First-principles data

crystal; space group; functional; result; experiment
MgO₆PaRa₂; Fm3̄m; r²SCAN; "Curie temperature 139 K; mean field temperature 183 K; Curie Weiss temperature 183 K; magnon bandwidth 787 meV"; -
Ag5Bi2F12; C2/m; r²SCAN; "Curie temperature 9.4 K; mean field temperature 21 K; Curie Weiss temperature 21 K; magnon bandwidth 18 meV"; -
F₆PdPt; R3̄; r²SCAN; "Curie temperature 51 K; mean field temperature 60 K; Curie Weiss temperature 60 K; magnon bandwidth 25 meV; spin wave stiffness 111 meV Å²; exchange stiffness 0.85 pJ/m"; Curie temperature = 25 K, Curie-Weiss temperature = 22 K (LiSbF6 type)
Ga₃NbTi₅; P6₃/mcm; r²SCAN; "Curie temperature 339 K; mean field temperature 441 K; Curie Weiss temperature 441 K; magnon bandwidth 248 meV"; -
Au₂F₈La; I422; r²SCAN; "Curie temperature 26 K; mean field temperature 32 K; Curie Weiss temperature 32 K; magnon bandwidth 64 meV"; -
AlMnO₄; I4₁md; r²SCAN; "Curie temperature 348 K; mean field temperature 430 K; Curie Weiss temperature 430 K; magnon bandwidth 164 meV"; -
AgCu₂F₈; I222; r²SCAN; "Curie temperature 7.2 K; mean field temperature 10 K; Curie Weiss temperature 10 K; magnon bandwidth 7.9 meV; spin wave stiffness 23 meV Å²; exchange stiffness 0.07 pJ/m"; -
Ca₃F₇; C2/m; r²SCAN; "Curie temperature 0.86 K; mean field temperature 2.0 K; Curie Weiss temperature 2.0 K; magnon bandwidth 2.1 meV"; -
Br₂Cl₄IrTl₂; C2/m; r²SCAN; "Curie temperature 152 K; mean field temperature 191 K; Curie Weiss temperature 191 K; magnon bandwidth 141 meV"; -
CeCrO₆Sr₂; P2₁/c; r2SCAN+U; "Curie temperature 22 K; mean field temperature 33 K; Curie Weiss temperature 33 K; magnon bandwidth 24 meV; spin wave stiffness 33 meV Å²; exchange stiffness 0.20 pJ/m"; -
Br₂Cl₄Cs₂Rh; I4/mmm; r²SCAN; "Curie temperature 79 K; mean field temperature 102 K; Curie Weiss temperature 102 K; magnon bandwidth 104 meV"; -
ZnGa2VO6; C2/c; r2SCAN+U; "Curie temperature 12 K; mean field temperature 19 K; Curie Weiss temperature 19 K; magnon bandwidth 18 meV; spin wave stiffness 29 meV Å²; exchange stiffness 0.10 pJ/m"; -
F₆MoRbZn; Imma; r2SCAN+U; "Curie temperature 0.22 K; mean field temperature 0.29 K; Curie Weiss temperature 0.29 K; magnon bandwidth 0.096 meV; spin wave stiffness 0.36 meV Å²; exchange stiffness 0.00 pJ/m"; -
AgF₄Fr₂; Cmce; r²SCAN; "Curie temperature 18 K; mean field temperature 72 K; Curie Weiss temperature 72 K; magnon bandwidth 89 meV"; -
F₃LiV; R3c; r2SCAN+U; "Curie temperature 10 K; mean field temperature 14 K; Curie Weiss temperature 14 K; magnon bandwidth 4.8 meV; spin wave stiffness 5.8 meV Å²; exchange stiffness 0.13 pJ/m"; -
VCrRu; P3m1; r²SCAN; "Curie temperature 1110 K; mean field temperature 1770 K; Curie Weiss temperature -2070 K; magnon bandwidth 867 meV"; -